Calculated properties

Within HSE06 ΔSCF on r²SCAN+rVV10 geometries, a surface Al atom (bonded to 4 O, and to O of the adsorbate; 1.8 Å below the adsorbate-free surface's top heavy atom) beside intact adsorbed Hf(OiPr)4 on amorphous Al₂O₃ surface with OH at an areal density of 7.2 nm⁻² (coverage 0.45 per nm²) (remark: its lab check passed, but had no case like this; one small patch, and a learned potential made the glass; the surface is metastable, as it has a lower form; its calibration, in a metal, may not carry over) is found to have an Al 2p3/2 core ionization energy (relative to the vacuum level of the surface with no adsorbate, calibrated using one experimental peak) of 79.47 eV. Within HSE, Al on Si's site next to B on Si's site in Si2N2O [Cmc21] (charge 0, spin 1, about C1 symmetry, nucleus: Si with 1 O at 1.60 Å and 3 N at 1.70 to 1.81 Å, 4.29 Å from the atom with the most spin) (remark: the isotropic part lacks core polarization) is found to have an isotropic ²⁹Si hyperfine parameter A_iso of 13.7 MHz and an anisotropic ²⁹Si hyperfine constant b (A∥ = a + 2b) of 0.25 MHz. Within PBEsol on r²SCAN geometries, a calcium dopant on a niobium site in NbSi₂ [P6₂22, no. 180] (rich limits set by the pure elements or spontaneous vacancies, ignoring other compounds) (remark: not checked against measurements) is found to have a Ca impurity formation energy in the Nb-rich limit, referenced to bulk Ca of 2.98 eV and a Ca impurity formation energy in the Si-rich limit, referenced to bulk Ca of 1.00 eV. Within r²SCAN+rVV10//rev-vdW-DF2, H₂ on PtSi(011) (axes b < a < c), Si termination, precovered with 6.3 Cl per nm² (1.58 nm² cell) (remark: the same calculation in rev-vdW-DF2 missed its lab check on clean surfaces; an adsorbed state may be short-lived) is found to have an E_ads − E_ads(clean surface), positive if weaker of 0.02 eV. Within LAK on r²SCAN geometries, a Zn atom (bonded to 4 O; 3.24 Å from the defect) at interstitial H (charge +1; as a hydroxyl; nearest metals Zn at 2.4 Å, Zn at 2.6 Å, Zn at 3.1 Å, Ga at 3.1 Å and Zn at 3.1 Å) in amorphous ternary oxide containing gallium and zinc in a mole ratio of 1 to 5 (remark: such values missed their lab check; a learned potential made the glass) is found to have a nuclear quadrupole coupling constant C_Q of ⁶⁷Zn of 9.2 MHz. t-phase Hf₀.₅Zr₀.₅O₂ (P42/nmc) with 12.5% La (cation-site basis) and 3.12% compensating O vacancies (O-site basis) (clamped to the polar phase's (001) plane at -2% biaxial strain, in its own lowest orientation, one quasi-random Hf14Zr14La4O62 cell) was studied in r²SCAN+rVV10 (remark: this method missed its lab check; the tetragonal cell is distorted, and is tetragonal only on average), where its E_rel (reference: monoclinic film) equals -48.0 meV per formula unit. A defect pair of a nitrogen dopant on an oxygen site and an yttrium dopant on a hafnium site in ferroelectric orthorhombic HfO₂ (charge +1, at a 3-fold site of O, C1 symmetry, local vibrational mode: the only one, mainly a stretch of O-N) was studied in r²SCAN (remark: its lab check passed, but had no case like this), where its change in harmonic vibrational frequency on ¹⁵N labelling of the ¹⁴N atom of the defect equals -19.6 cm⁻¹ and its ¹⁶O → ¹⁸O isotope shift of the harmonic frequency for an O atom 1.38 Å from the defect N atom equals -25.0 cm⁻¹. Within HISS, a near-interface Si dangling bond with two Si and one Ge back-bonds at SiO₂ on Si-strained Si₀.₇₅Ge₀.₂₅(110) (0.8 Å into the Si0.75Ge0.25 from interface 2, total charge +1, reaction: Si-H → bare Si + H in a nearby bond) (remark: one path at one site in one model; an end point may not be fully relaxed; the climb out of an intermediate well exceeds this barrier; more than one step, with one saddle converged; the products have a lower arrangement; the same calculation in HSE06 missed its lab check) is found to have a reverse barrier of 0.75 eV. An interstitial fluorine atom in NiSi₂ [Fm3̄m, no. 225] (most stable site, F next to 8 Si and 6 Ni) was studied in r²SCAN (remark: rough, from a coarse k-mesh), where its Ω_rel equals 5.7 Å³. An O atom (bonded to 2 Ga and 1 Zn at 1.86 to 2.01 Å) in amorphous ternary oxide containing gallium and zinc in a mole ratio of 2 to 1 (defect-free, quenched sample 7) was studied in r²SCAN with semicore states (remark: such values missed their lab check; a learned potential made the glass), where its ¹⁷O quadrupolar coupling constant C_Q equals 4.70 MHz. An O atom (neighbours Ga at 1.85 Å (which has 5 O), In at 2.19 Å (3 O), In at 2.27 Å (5 O), In at 2.33 Å (6 O); 2.75 Å from the defect) at an O vacancy holding one H (charge +1; as H on metal; the missing O was bonded to 3 In and 1 Ga; nearest metals In at 2.5 Å, In at 2.5 Å, In at 2.7 Å, Ga at 2.7 Å and In at 3.0 Å) in amorphous ternary oxide containing indium and gallium in a mole ratio of 1 to 1 was studied in r²SCAN (remark: not checked against measurements; a learned potential made the glass; includes a lasting rearrangement of the glass; without the cell's charged background, about 0.2 eV higher per unit of positive charge; with the core hole its sign may differ), where its initial-state ΔBE(O 1s) vs. the O mean in the defect-free film equals 0.46 eV and its initial-state O 1s core-level binding energy shift relative to the same atom in the defect-free structure equals 0.79 eV. an added Zn atom in a-ZrB₂ (relaxed from the largest voids, mean over sites) was studied in PBEsol on r²SCAN geometries (remark: not checked against measurements; a learned potential made the glass), where its E_sol (ref. bulk Zn) equals 0.42 eV. A carbon dopant on an oxygen site in B4 ZnO (net spin 0 μB at charge +4 and 1 μB at charge +3) was studied in DD-r²SCAN (remark: the same atoms are lower as another defect; one charge is never the lowest (negative U); an unsure charge correction; such values missed their lab check), where its structural relaxation energy of the q = +4 state from the atomic positions of the q = +3 state equals 1.27 eV, its HR factor, q = +4, starting at the q = +3 geometry equals 70, its accepting-mode phonon energy ħΩ for charge state +4, along the +4/+3 configuration coordinate equals 16 meV, its accepting-mode phonon energy ħΩ for charge state +3, along the +4/+3 configuration coordinate equals 16 meV and its emission linewidth at 0 K for hole capture by the +3 charge state equals 0.39 eV. Within ωB97M-V/SMD//B3LYP-D4 with 12 explicit outer waters, the complexation equilibrium [VO(H₂O)₅]²⁺ + H₃SiO₄⁻ ⇌ [VO(H₃SiO₄)(H₂O)₄]⁺ + H₂O in water (ligand, in any protonation state: silicate) (remark: this method missed its lab check; the method's mean absolute error on like measurements is 2.5 log units; a structure keeps a stray imaginary mode) is found to have a lg K for complex formation at 25 °C of 9.6 and a standard reaction Gibbs energy at 25 °C of -54.6 kJ mol⁻¹. An O atom (bonded to 1 In and 2 Ga at 1.85 to 2.04 Å) in amorphous ternary oxide containing indium and gallium in a mole ratio of 1 to 5 (defect-free, quenched sample 5) was studied in r²SCAN with semicore states (remark: such values missed their lab check; a learned potential made the glass), where its ¹⁷O quadrupolar coupling constant C_Q equals 5.92 MHz. Ga on Si's site next to Ga on Si's site in diamond cubic Si [Fd-3m] (net spin 1 μB at charge -1 and 0 μB at charge -2) was studied in r²SCAN (remark: the pair isn't bound at some charges), where its ΔQ in the one-dimensional configuration coordinate diagram (-1/-2) equals 1.51 amu^½ Å and its largest single-atom relaxation between charge states -1 and -2 equals 0.09 Å. Within r²SCAN, heavily doped InGaZnO₄ (R3m) in which 3.1×10²¹ boron atoms per cm³ replace 25% of the zinc atoms (crystal with Ga and Zn in separate layers, periodic array of neutral dopants, at the undoped r2SCAN lattice, site symmetry m, no spin-orbit coupling) (remark: not checked against measurements; the host is distorted throughout the cell; another form is close in energy, and other methods may prefer it) is found to have an rms electron–defect scattering matrix element of the dopant multiplied by supercell volume Ω, for q = 1.12 Å⁻¹ at 2.69 eV from the conduction band edge of 54 eV Å³. The reaction Ge-Se + HF → Ge-F + H-Se of one molecule with one Ge-Se bond in GeSe₂ in non-crystalline form (at one 2.44 Å bond picked for a low transition state, with the attacked Ge bonded to 2 Se, and the leaving Se to 2 Ge at an angle of 94° to the bond) was studied in PBE0-D3(BJ) on r²SCAN+rVV10 geometries (remark: not checked against measurements; a learned potential made the glass), where its energy of the molecular precursor state relative to the gas-phase molecule plus the empty glass equals -0.36 eV. Within binary-encounter-Bethe (BEB) theory on G0W0 levels//ωB97X-D3(BJ), gaseous Rh(SiH3)(CO)4 (name: tetracarbonyl(silyl)rhodium) (remark: not checked against measurements) is found to have a Maxwellian EII rate coefficient at kT_e = 2 eV of 5.7e-16 m³/s, a Maxwellian EII rate coefficient at kT_e = 3 eV of 4.3e-15 m³/s, a Maxwellian EII rate coefficient at kT_e = 5 eV of 2.7e-14 m³/s and a Maxwellian EII rate coefficient at kT_e = 10 eV of 1.4e-13 m³/s. Within CCSD(T)//ωB97X-D3(BJ) (ωB97X-V for some structures), the protonolysis reaction RuCl₄(g) + HCOOH(g) → Ru(HCOO)Cl₃(g) + HCl(g) (remark: the same calculation in ωB97M-V missed its lab check on transition metals' reaction enthalpies; a ground state's spin is unsure) is found to have a H(products) − H(reactants) at 298 K of 10.0 kJ mol⁻¹. Within HISS, a titanium dopant on a zirconium site in baddeleyite (ZrO₂) (net spin 1 μB at charge +1 and 0 μB at charge 0) (remark: the same atoms are lower as another defect; the host also self-traps holes; from an extrapolated curve; such barriers missed their lab check, and real ones can be far lower) is found to have a classical barrier to hole trapping by the defect in charge state 0, from configuration-coordinate curves of 0.05 eV and a Marcus activation energy for hole capture by the defect in charge state 0 of 0.05 eV. Within r²SCAN, an O atom (bonded to 2 Ga; 3.71 Å from the defect) at an O vacancy holding one H (charge +1; as H on metal; the missing O was bonded to 3 Ga; nearest metals Ga at 1.7 Å, Ga at 2.1 Å, Ga at 2.3 Å, Ga at 3.3 Å and Ga at 3.3 Å) in am-Ga₂O₃ (remark: not checked against measurements; a learned potential made the glass; without the cell's charged background, about 0.2 eV higher per unit of positive charge; with the core hole its sign may differ) is found to have an initial-state ΔBE(O 1s) vs. the O mean in the defect-free film of -1.00 eV and an initial-state O 1s core-level binding energy shift relative to the same atom in the defect-free structure of 0.09 eV. Within ωB97M-V with measured sublimation enthalpies, the reaction NiCp(NO)(g) + 22/5 O2(g) → Ni(s) + 4 CO2(g) + CO(g) + 17/10 H2(g) + 1/2 N2(g) + 4/5 H2O(g) (remark: this method missed its lab check) is found to have a change in enthalpy on reaction, ΔH, at 298 K of -21.82 eV. Within RPBE, molybdenum at the coincidence-lattice interface of iridium (111) with the aluminum-terminated (0001) face of α-phase Al₂O₃ (one solute atom per 0.77 nm², matched at 3:1 surface cells, rotated by 30°, Al2O3 strained by -1.1% and -1.1%) (remark: not checked against measurements; an idealized interface, with no sites tried inside the Al2O3; the cell's two interfaces act on each other across the thin layer) is found to have a segregation energy at the most stable site, relative to a substitutional site in bulk Ir (negative = favorable segregation) of -0.33 eV. A sodium dopant on an aluminum site in wurtzite AlN [P6₃mc, no. 186] (charge -1, spin 1/2, about Cs symmetry, nucleus: Al with 4 N at 1.81 to 1.91 Å, 5.12 Å from the atom with the most spin, mean of 2 alike) was studied in HSE, where its e²qQ/h of ²⁷Al equals -7.28 MHz, its EFG asymmetry parameter η equals 0.23 and its site spin magnetisation (Voronoi-cell integration) equals 0.000 electrons. Within LAK on r²SCAN geometries, an O atom (bonded to 2 Ga and 1 Zn at 1.84 to 2.15 Å) in amorphous In-Ga-Zn oxide (In:Ga:Zn = 2:1:3) (defect-free, quenched sample 3) (remark: such values missed their lab check; a learned potential made the glass) is found to have a ¹⁷O quadrupolar coupling constant C_Q of -4.12 MHz. the aqueous cleavage of the Sc-N bond of Sc(OH)2(H2O)-NHSc(OH)2(H2O) (a cluster model of ScN) by HCl (3 further explicit waters, etchant at 1 mol/L, its parts already together, a path on which the metal first binds the new group) was studied in LC-ωPBE-D3(BJ)/SMD//B3LYP-D4 (remark: this method missed its lab check; includes the metal's uptake of water; the metal may hold too few waters; forms with a further bridge, which can be much lower, were left out), where its G_rel of the 1st TS (forming Sc–Cl bond, 25 °C, zero at separated reactants) equals -82.4 kJ mol⁻¹ and its G(product complex) − G(separated reactants) at 25 °C equals -178.9 kJ mol⁻¹. P on In's site near the interface of Al2O3 on In-terminated InP(001) (0.4 Å into the InP from interface 1, the upper cation-terminated (001) face of InP against Al2O3, at a site bonded to 3 O + 2 P) was studied in HSE (remark: one site in one model), where its M_tot (spin) for charge state +2 equals 0.00 μ_B, its shortest bond distance from the P atom, to a neighbouring O, charge state +2 equals 1.497 Å and its IAO charge of the P atom, charge state +2 equals 1.83 e. Within PBEsol on r²SCAN+rVV10 geometries, BaTiO₃ (perovskite, 8 f.u. cell, 1 Bi in place of Ba, 1 Sc in place of Ti) (one quasi-random cell, stress-free, space group R3m, pseudocubic axes a ≤ b ≤ c) (remark: not checked against measurements) is found to have an average oxygen Born charge along a of -2.92 e, a site-averaged b-axis Born effective charge of oxygen of -2.92 e and an avg. O Born effective charge (BEC, cc component) of -2.92 e. Within HSE, an N dangling bond (backed by two Si) near the interface of Si3N4 on the polar faces of Al0.25Ga0.75N (5.4 Å into the amorphous Si3N4 from interface 1, the metal face, (0001), of Al0.25Ga0.75N against Si3N4) (remark: one site in one model; this method missed its lab check) is found to have a +1/0 CTL relative to the Al₀.₂₅Ga₀.₇₅N VBM of 1.75 eV and a 0/-1 CTL relative to the Al₀.₂₅Ga₀.₇₅N VBM of 1.95 eV. Within r²SCAN, bulk GaP (F-43m) in which 1.56% of the gallium sites are occupied by cadmium (impurity density 3.9×10²⁰ cm⁻³) (periodic array of neutral dopants, at the undoped r2SCAN lattice, no spin-orbit coupling) (remark: not checked against measurements) is found to have an energy shift upon doping of the lowest component of the split valence band maximum of -0.374 eV, a SW of the lowest VBM sublevel of 11 %, a doping-induced shift of the second-lowest sublevel of the split valence band edge of 0.089 eV and a Bloch spectral weight of the second level of the split VBM in order of increasing energy of 88 %. A defect pair of an arsenic dopant on a nitrogen site and a manganese dopant on a gallium site in wurtzite GaN (charge +1, spin 3/2, about Cs symmetry, nucleus: As with 1 Mn at 2.28 Å and 3 Ga at 2.30 to 2.31 Å, part of the defect, 2.28 Å from the atom with the most spin) was studied in DD-PBE0 on HSE06 geometries (remark: the isotropic part lacks core polarization), where its Fermi contact hyperfine constant of ⁷⁵As equals -30.0 MHz and its b(⁷⁵As) (anisotropic hf term, A∥ = a + 2b) equals -22.9 MHz.